DFT results

When a 2D sheet of HfSSe (two monolayers in the same orientation, sulfur above selenium) is calculated with GGA-PBEsol, the CBM depth below vacuum is 5.3 eV.
We ran LDA on a 2D sheet of Al₂SeS and found that its CBM depth below vacuum is 4.0 eV.
We ran rev-vdW-DF2 on a 2D sheet of germanium carbide (bilayer, one layer rotated by 180°, C directly above C) and found that its CBM depth below vacuum is 3.2 eV.
We ran HSE on a sheet of WSeTe (remark: doubtful) and found that its CBM depth below vacuum is 3.7 eV.